Simulation summary

| Compound | Space group | System | experiment | Method | Remark | Result |
|---|---|---|---|---|---|---|
| SnPt3S3Se3Te2 | Pm | - | - | MACE-MPA-0 (machine-learned potential) | doubtful: it relaxed to a cell whose proportions differ from the given one's by over 8% | V/N 25.5 Å3/atom |
| WSeTe | P6<sub>3</sub>mc, #186 | two-dimensional (2D) nanosheet, 2L | - | HSE06@PBE | - | calculated direct gap E<sub>g</sub>,dir 1.111 eV |
| CuTeBr | Fddd, #70 | two-dimensional (2D) nanosheet, 2L | - | rev-vdW-DF2 | - | IP 5.22 eV |
| HfZrC<sub>2</sub> | R-3m, #166 | neutral Zr<sub>Hf</sub>, 28-atom supercell | - | DFT-PBEsol | - | avg. 1NN radial relaxation around the defect (+ outward, − inward) 0.012 Å; max. displacement of host atoms 0.012 Å |
| tetragonal strontium titanate(100) surface | - | film 5.5 angstroms in thickness | - | CHGNet 0.3.0+D3(BJ) (machine-learned potential) | - | surface energy γ 1.08 J/m2 |
| Ga<sub>2</sub>AlP<sub>2</sub>As(11-20) surface | P3m1, #156 | film 5.9 angstroms in thickness | - | DFT-PBE | - | electron affinity χ 4.92 eV |
| Al<sub>2</sub>PSb | R3m, #160 | - | - | hybrid DFT (HSE06) | - | calculated bandgap 1.13 eV |
| SrCa<sub>2</sub>F<sub>6</sub> | I4/mmm, #139 | In<sub>Ca</sub>, with 10% indium | - | r²SCAN+D4 | - | total magnetization of the cell 1 Bohr magnetons; maximum local spin moment 0.287 Bohr magnetons |
| Cu<sub>4</sub>In<sub>3</sub>GaO<sub>8</sub> | P-3m1, #164 | neutral Va<sub>Cu</sub> (site 2 of 2), 48-atom supercell | - | DFT-PBEsol | - | avg. 1NN radial relaxation around the defect (+ outward, − inward) 0.088 Å; max. displacement of host atoms 0.125 Å |
| Ag<sub>2</sub>HgSiTe<sub>4</sub>(100) surface | I-42m, #121 | film 6.3 angstroms in thickness | - | DFT (r2SCAN) | - | calculated direct gap E<sub>g</sub>,dir 1.314 eV |
| Bi2InSbTe6 | - | Ti substituting for Bi (site 2 of 2) in a sheet, 1 in 4 | - | DFT-PBEsol | - | WF 4.69 eV |
| InGaSe<sub>2</sub> | - | two-dimensional (2D) nanosheet | - | DFT-PBE | - | lattice parameter a 3.943 Å; average nearest-neighbor distance 2.594 Å; out-of-plane distance between the outermost atoms 5.130 Å; mean interatomic distance between gallium and its 4 nearest neighbouring atoms 2.569 Å |
| WMoSi<sub>4</sub>(001) surface | I4<sub>1</sub>/amd, #141 | film 3.9 angstroms in thickness | - | DFT-PBE | - | density of states within about 0.2 eV of the Fermi energy 1.103 states/eV per atom |
| Co<sub>2</sub>SbAsS<sub>2</sub>(001) surface | P2<sub>1</sub>, #4 | film 5.7 angstroms in thickness | - | PW91 | - | electron affinity χ 4.48 eV |
| NbW<sub>3</sub>B<sub>4</sub> | Amm2, #38 | - | - | vdW-DF-cx | - | density of states within about 0.4 eV of the Fermi energy 0.370 states/eV per atom |
| ThTi<sub>2</sub>O<sub>6</sub> (thorium titanate) | C2/c, #15 | neutral H<sub>i</sub>, 36-atom supercell | - | DFT (r2SCAN) | - | max. displacement of host atoms 0.288 Å |
| AgCoO<sub>2</sub> (silver cobalt oxide) | R-3m, #166 | (11-20)-oriented surface, film 8.5 angstroms in thickness | - | DFT-PBEsol | - | WF 4.51 eV |
| Ta<sub>2</sub>Mo<sub>8</sub>Ge<sub>3</sub>Si<sub>3</sub> | C2, #5 | - | - | DFT-PBE | - | calculated bandgap 0.00 eV |
| TiTaGeSi<sub>3</sub> | C2, #5 | - | - | PET-OMat-S (machine-learned potential) | - | V/N 14.9 Å3/atom |
| SnGeTi2O8 | P3 | - | - | DFT (r2SCAN) | doubtful | electron band mass 1.71 m_0 |
| Cs<sub>2</sub>Cd<sub>2</sub>I<sub>5</sub>Br | I4/mmm, #139 | - | - | MACE-MPA-0 (machine-learned potential) | - | V/N 43.0 Å3/atom |
| alpha-iron(110) surface | - | film 9.9 angstroms in thickness | work function 5.05 eV (bcc, single crystal, (110) face) | DFT (r2SCAN) | - | WF 4.88 eV |
| ZrTiVN<sub>3</sub> | P3m1, #156 | - | - | MACE-MPA-0 (machine-learned potential) | - | C<sub>44</sub> 135.7 GPa; Hill-averaged Poisson ratio 0.294; speed of sound (longitudinal, polycrystalline) 7.950 km/s; isotropic aggregate V<sub>S</sub> 4.292 km/s; θ<sub>D</sub> from the mean sound velocity 659.4 K |
| hcp aluminum(0001) surface | P6<sub>3</sub>/mmc, #194 | film 11.7 angstroms in thickness | - | WC | doubtful | density of states within about 0.2 eV of the Fermi energy 0.419 states/eV per atom |
| Sn3Ge3H2 | - | sheet, with Cl for the outermost H | - | hybrid DFT (HSE06) | doubtful: the step to a band edge, which was taken from another method's bands, may not hold here | WF 5.95 eV |
| CuBiOTe | P4/nmm | neutral Bi-on-Te antisite, 32-atom cell | - | TPSS | doubtful: the average over energy may be far from the value at the Fermi level itself, and can even change the other way | density of states within about 0.4 eV of the Fermi energy 0.166 states/eV per atom |
| Mo (molybdenum) | - | (111)-oriented slab, ≈10 Å thick, Mo → Ag substitution at the outermost Mo sites | - | DFT-PBEsol | - | density of states within about 0.2 eV of the Fermi energy 0.921 states/eV per atom |
| Mg<sub>2</sub>TiGeO<sub>6</sub> | R3, #146 | Si<sub>Ti</sub>, substitution level 1/4 | - | PET-OMat-S (machine-learned potential) | - | substitution energy E<sub>sub</sub> 1.27 eV |
| Mo<sub>2</sub>S<sub>2</sub>SeTe | P3m1, #156 | neutral Va<sub>Se</sub>, 24-atom supercell, referenced to the pure elements | - | PBE+D3(BJ) | - | E<sub>form</sub> 3.12 eV |
| Pb5S4Se | C2/m | - | - | DFT-PBE | - | min. internuclear distance 2.984 Å |
| AlGaAs2 | Cm | (010) surface, 6.0 Å film | - | PET-MAD-S 1.6+D3(BJ) (machine-learned potential) | - | surface energy γ 0.87 J/m2 |
| In<sub>4</sub>Ga<sub>2</sub>P<sub>3</sub>Sb<sub>3</sub> | Cm, #8 | - | - | DFT (r2SCAN) | doubtful: it includes the strain energy of another functional's geometry | enthalpy of formation -0.27 eV atom⁻¹ |